crystal & symmetry & system & method & remark & result \\
\hline
TiAlN2 & I41/amd & Be on Ti's site, an ordered alloy & optB86b-vdW on r²SCAN geometries & not checked against measurements & Be impurity formation energy, referenced to bulk Be and bulk Ti 2.07 eV \\
gaseous As(NMe2)2 & - & name: bis(dimethylamido)arsenic & G0W0@ωB97X-D3(BJ)//ωB97X-D3(BJ) & not checked against measurements & binding energy of occupied level 7 counted down from the HOMO, degenerate levels counted once 11.1 eV; binding energy of occupied level 8 counted down from the HOMO, degenerate levels counted once 12.0 eV; binding energy of occupied level 9 counted down from the HOMO, degenerate levels counted once 13.1 eV; binding energy of occupied level 10 counted down from the HOMO, degenerate levels counted once 13.9 eV; binding energy of occupied level 11 counted down from the HOMO, degenerate levels counted once 14.4 eV; binding energy of occupied level 12 counted down from the HOMO, degenerate levels counted once 14.8 eV \\
5-layer stack of InSe in AbbA CaaC AbbA BccB CaaC stacking & - & registry given bottom first, anions in caps & HSE06 on r²SCAN+rVV10 geometries & not checked against measurements & conduction band edge at Γ with respect to the vacuum level above the slab -4.446 eV; layer-projected weight of the conduction band minimum (CBM) on layer 1 from the bottom 13 %; layer-projected weight of the conduction band minimum (CBM) on layer 2 from the bottom 21 %; layer-projected weight of the conduction band minimum (CBM) on layer 3 from the bottom 27 %; layer-projected weight of the conduction band minimum (CBM) on layer 4 from the bottom 24 %; layer-projected weight of the conduction band minimum (CBM) on layer 5 from the bottom 15 % \\
antipolar orthorhombic (Pbca) HfO2 with Gd on 12.5% of the cation sites and compensating vacancies on 3.12% of the O sites & - & clamped to the polar phase's (001) plane at -2% biaxial strain, in its own lowest orientation, one quasi-random Hf28Gd4O62 cell & r²SCAN & not checked against measurements; 4f levels left out & computed energy band gap (counting any defect levels) 4.41 eV \\
hydroxyl-covered (0001) face of alpha-Al2O3 bearing 15.3 bridged OH groups per square nanometre & - & C atom (in C10H14IrO4; bonded to 3 H and C; C-C 1.50 Å; one of 2 alike) of the adsorbed product of the step O-H* + Ir(acac)3 → O-Ir(acac)2* + Hacac, 0.73 nm⁻² coverage & r²SCAN+rVV10 & the product may have lower forms & distance from C to its nearest bonded H neighbour 1.09 Å; max. C-H bond distance 1.10 Å; z − z(top heavy atom of the adsorbate-free surface) 3.3 Å \\
surface reaction TiBr4* + SiH3* → TiBr3* + SiH3Br* on the mixed Si/Ti-terminated C54-TiSi2(131) surface (axes a < b < c) & - & - & rev-vdW-DF2 & a lower path, on which other bonds change too, may exist & Ti-Br separation at the saddle point for the dissociating bond 3.12 Å; length of the forming Br-Si bond in the transition state 3.23 Å; ν‡ (magnitude of the imaginary frequency, fixed slab) 58 cm-1; net QTAIM charge on the adsorbate in the transition state -1.03 e; ΔZPE‡ (forward) 0.01 eV \\
perovskite CaTiO3 with 3 Nd for Ca and 3 Al for Ti in 8 formula units & - & one quasi-random cell, stress-free, space group P1, pseudocubic axes a ≤ b ≤ c & LDA & not checked against measurements; the perovskite cell's tilts and polarity may come from its cation order; the cell is polar, so this may be a frozen ferroelectric's response; includes local shifts around the defects & P_ion (formal charges) 5.2 μC cm⁻² \\
InAl7N8 & Cm, monoclinic & Re-for-Al substitution, atomically ordered alloy, substitution at the 4b Wyckoff site, 4 neighbouring N atoms, average site–N distance 1.90 Å & r²SCAN with HSE06 band edges & spin-orbit coupling matters here, and is left out; less sure for a partly filled d or f shell; a charge may not be stable; an unsure finite-size correction; the host's gap may be too narrow & transition level (+4/+3) above E_v 0.21 eV; transition level (+4/+3) below E_c 4.32 eV \\
bare InP(111)A(2×2) slab & - & reaction Zn(CH3)2(g) → ZnCH3* + CH3* (dissociative adsorption; ZnCH3 goes to the P atom and CH3 to the In atom) at two bonded surface atoms (bare In and bare P), cell cross-section 1.80 nm² parallel to the surface & transition-state theory on RPBE//r²SCAN+rVV10 & r2SCAN+rVV10 missed its lab check on barriers & log10(rate/s⁻¹) per free site from the gas at 1 Torr, 400 °C -2.4; log10(rate/s⁻¹) per free site from the gas at 1 Torr, 550 °C -1.6; log10(rate/s⁻¹) per free site from the gas at 1 Torr, 700 °C -1.1 \\
intermediate in the aqueous oxidation of the Si-H bond of Si(SiH3)3-H (a cluster model of silicon) by HO2⁻ & - & 4 further explicit waters, etchant at 1 mol/L, multistep oxidation; at this point: adduct & ωB97M-V/SMD//B3LYP-D4 & - & WBI(Si–H_leaving) 0.72; IAO-derived charge of the silicon center 0.22 e; IAO charge on the leaving H -0.28 e; Wiberg index of the Si–O bond just formed 0.31 \\
HF-induced splitting of Sc(OH)2(H2O)-NHSc(OH)2(H2O) (ScN model cluster) at its Sc–N bond with H3O⁺ as co-reactant under aqueous conditions & - & with 3 extra waters treated explicitly, 1 mol L⁻¹ preassembled etchant, metal first coordinates the incoming group & ωB97M-V/SMD//B3LYP-D4 & this method missed its lab check; the metal has fewer neighbors than in many solids, so may react far more easily than its film; the metal may hold too few waters; ωB97M-V's barriers on metals are below measured ones; forms with a further bridge, which can be much lower, were left out & gas-phase electronic contribution to ΔG‡ at 25 °C 79.3 kJ mol⁻¹; implicit solvation contribution to the free energy barrier at 25 °C -16.8 kJ mol⁻¹; zero-point vibrational energy (ZPVE) contribution to the Gibbs energy of activation at 25 °C -10.6 kJ mol⁻¹; thermal enthalpy term in the activation free energy at 25 °C -2.9 kJ mol⁻¹; activation entropy term −TΔS‡ at 25 °C 4.9 kJ mol⁻¹ \\
association complex formed by SnH(CH3)3 and AlH3 in the gas phase before they exchange ligands to yield SnH2(CH3)2 and AlH2(CH3) & - & 2S+1 = 1 & ωB97X-D3(BJ) & - & Al–C separation for the bond created by the reaction 3.63 Å; Mayer bond index of the Al-C bond that the reaction creates 0.00 \\
Ti2CN & I4_1/amd, tetragonal & vacancy-mediated In diffusion, ordered-alloy cell, substitutional defect at Ti as a complex with a Ti monovacancy & RPBE on r²SCAN geometries & not checked against measurements & binding energy of the solute–vacancy pair (positive values mean binding) 0.14 eV \\
4H-SiC & - & Sc-for-Si substitution next to a P-for-Si substitution, most favourable atomic arrangement for each defect charge & r²SCAN & not checked against measurements & P_min (q = 0), lowest principal value of the elastic dipole tensor P_ij (P > 0 for expansion) 4.9 eV; middle principal value of the elastic dipole tensor P_ij at q = 0 (positive = expands the crystal) 10.5 eV; P_1 in the 0 charge state (elastic dipole principal values ordered P_1 ≥ P_2 ≥ P_3, positive for dilatation of the crystal) 14.3 eV \\
zircon-type ZrSiO4 & - & interstitial H atom next to the O vacancy, charge -2, spin 1/2, about C1 symmetry, nucleus: O with 1 Si at 1.72 Å and 2 Zr at 2.11 to 2.23 Å, 3.81 Å from the atom with the most spin & HSE06 & - & isotropic hyperfine parameter a for ¹⁷O -16.3 MHz; ¹⁷O dipolar hyperfine coupling T (A∥ = a_iso + 2T) -1.78 MHz; ∫(ρ↑ − ρ↓) dV over the atom's Voronoi cell 0.013 electrons; atomic s spin population ρ_s (PAW sphere) 0.002 electrons; p-orbital spin population in the atom's PAW sphere 0.007 electrons \\
S-doped In2O3 (Ia-3, 4.17% of O sites substituted, 1.9×10²¹ cm⁻³) & - & periodic neutral impurities, r2SCAN lattice of the undoped host & r²SCAN & not checked against measurements & mean Δa/a_0 (free cell) 0.907 %; dopant lattice expansion coefficient β = (Δa/a)/N 4.75 Å3; computed energy gap change attributable purely to doping-induced lattice strain -0.154 eV \\